* HCl adsorbed on the bare (10-10) facet of Ru, coverage 1.09 per nm², reacted: split into Cl (on Ru) and H (on Ru), 1 Cl-H bond opened: rev-vdW-DF2 shortest adsorbate–surface Cl–Ru distance 2.40 Å